We ran transition-state theory on HSE06-D3(BJ)//r2SCAN+rVV10 on MoO2Cl2 adsorbed on a full inhibitor layer of trimethoxy(propyl)silane (bound by Si(nPr)(OMe)3 + H* → SiC5H13O2* + CH4O; 2.3 per nm²) on hydroxylated m-ZrO2(-111) surface (4.5 bridging OH/nm²) (10 Pa gas pressure, 1.33 nm² cell) (remark: not checked against measurements; with estimated vibrations) and found that its log10 θ_mol,eq (fractional, non-reactive) at 400 °C is -9.7.
When HfCl4 adsorbed on a full inhibitor layer of 2,2,6,6-tetramethyl-3,5-heptanedione (enol) (bound by Hthd → C11H19O2* + ½ H2; 1.3 per nm²), less one molecule per cell, on clean Cu(111) (10 Pa gas pressure, 1.48 nm² cell) is calculated with transition-state theory on rev-vdW-DF2//r2SCAN+rVV10 (remark: not checked against measurements; with estimated vibrations), the log10 θ_mol,eq (fractional, non-reactive) at 250 °C is -3.3.